Computed values

We ran DFT (LDA) on AlB$_5$N$_4$P$_2$ [P3m1, trigonal] and found that its computed minimum direct energy gap is 0.439 eV.
When LaTaO$_4$ [P$\bar{4}$m2, tetragonal] is calculated with HSEsol, the computed minimum direct energy gap is 4.118 eV.